DFT results

We ran B3LYP-D4/C-PCM with no outer waters on the [Ru(NO3)(H2O)5]²⁺ complex in water (octahedral, doublet, ligand bound by 1 O; ligand, in any protonation state: nitrate) and found that its length of the ruthenium–oxygen bond to the ligand is 2.000 angstrom, its shortest Ru–OH2 bond length is 2.030 angstrom and its longest Ru–water bond distance is 2.095 angstrom.

When the [Ru(HO2)(OH)(H2O)4]²⁺ complex in water (octahedral, triplet, ligand bound by 1 O, protonated at O; ligand, in any protonation state: peroxide) is calculated with B3LYP-D4/C-PCM with no outer waters, the length of the ruthenium–oxygen bond to the ligand is 1.889 angstrom, the Ru–OH distance is 1.869 angstrom, the shortest Ru–OH2 bond length is 2.051 angstrom and the longest Ru–water bond distance is 2.118 angstrom.